Simulation summary

Within r²SCAN, PbBiO(PO4) [P-1] is found to have a field gradient Vzz (Pb) of -12.2 ×10²¹ V/m², a field gradient's asymmetry (Pb) of 0.77, a field gradient Vzz (Bi) of -76.6 ×10²¹ V/m², a field gradient's asymmetry (Bi) of 0.37, a quadrupole coupling size (Bi) of 782 MHz and a highest NQR line (Bi) of 129 MHz.
K2TlAs [Pbcm] was studied in r2SCAN+rVV10, where its resistivity times mean free path along worst axis equals 977 ×10⁻¹⁶ Ω m².
Within r²SCAN, Ni3Pt4Al2 [C2/m] is found to have an elastic constant (C44) of 96.3 GPa, an elastic constant (C55) of 66.7 GPa, an elastic constant (C66) of 103 GPa, an elastic constant (C15) of 32.7 GPa, an elastic constant (C25) of -1.8 GPa and an elastic constant (C35) of -21.6 GPa.
Within r²SCAN, Li6Po2Se [I4/mmm] is found to have an electron density of states mass of 0.71 m_e, an effective density of conduction states at 300 K of 1.5e+19 per cm³, a distance to the next conduction band of 0.49 eV, a hole mass of 0.65 m_e, a hole density of states mass of 2.1 m_e and an effective density of valence states at 300 K of 7.5e+19 per cm³.
W5Mo7 [P2/m] was studied in r²SCAN, where its elastic constant (C11) equals 461 GPa, its elastic constant (C12) equals 207 GPa, its elastic constant (C13) equals 208 GPa, its elastic constant (C22) equals 476 GPa, its elastic constant (C23) equals 195 GPa and its elastic constant (C33) equals 475 GPa.
Ta2NiSi [Amm2] was studied in r²SCAN, where its reflectance (450 nm) equals 45 %, its reflectance (550 nm) equals 47 %, its reflectance (633 nm) equals 51 % and its reflectance (650 nm) equals 51 %.
Within r2SCAN+U+rVV10, KAg2VCl6 [R3] is found to have an electron mass (in the ab plane) of 4.5 m_e and an electron mass (along c) of 22 m_e.
Within r2SCAN+rVV10 shifted to the HSE06 gap, C6H14N4O6Zn [P-1] is found to have an onset of direct absorption at 1 per μm of 6.67 eV, a calculated onset above band gap of 0.09 eV, an onset of direct absorption at 10 per μm of 7.25 eV, a direct absorption at 589 nm of 0.00 per μm and an efficiency of an ideal solar cell 0.5 μm thick by direct absorption of 0.0 %.
Ba2SiTe2Se2 [P2_1/m] was studied in r2SCAN+rVV10, where its electron density of states mass equals 1.9 m_e, its effective density of conduction states at 300 K equals 6.4e+19 per cm³, its distance to the next conduction band equals 0.06 eV, its hole mass equals 0.70 m_e, its hole density of states mass equals 0.83 m_e and its effective density of valence states at 300 K equals 1.9e+19 per cm³.
Sc4RuZnGa2 [R-3m] was studied in r²SCAN, where its mean Bader basin volume (Sc) equals 11.4 Å³, its mean Bader basin volume (Ru) equals 27.0 Å³, its mean Bader basin volume (Zn) equals 22.4 Å³ and its mean Bader basin volume (Ga) equals 23.9 Å³.
ScCr2VO6 [R3] was studied in r2SCAN+U, where its formation energy equals -2.77 eV/atom.
Hf3NbC4 [R-3m] was studied in r²SCAN, where its resistivity times mean free path along worst axis equals 20.0 ×10⁻¹⁶ Ω m².